With r2SCAN+D3(BJ), we obtain for black phosphorus (P) (+1.5% shear strain between [100] and [001]) a mean nearest-neighbor separation of 2.204 angstrom, a shortest center-to-vertex distance in the P coordination polyhedron of 2.204 angstrom and a longest P–X distance (X = first-shell neighbor) of 2.246 angstrom. Calculations on Sc6Ir3RuTl2 (I4mm) with vdW-DF (remark: doubtful: it includes the strain energy of another functional's geometry) yield a ΔEf of -0.75 eV atom⁻¹. Calculations on Mg₂O₇V₂ (#2) (-2% biaxial strain in the (010) plane) with r2SCAN yield an elastic strain energy of 5.499 meV/atom and an average in-plane stress (σxx + σyy)/2 (tensile > 0) of -3.677 GPa. With rigid-ion Morse (force field), we obtain for O₈TiZn₆ (#225) a GH of 88.96 GPa, a polycrystalline Young's modulus (Hill) of 223.8 GPa, a second-order elastic constant C11 of 242.4 GPa, a second-order elastic constant C12 of 110.1 GPa, a second-order elastic constant C44 of 108.5 GPa and a VRH Poisson's ratio of 0.258.